Calculated properties

r2SCAN+SOC run on Co4Sc3LaGe2Si2 [No. 107] finished: electronic density of states near the Fermi level (within about 0.4 eV) = 0.661 states/eV per atom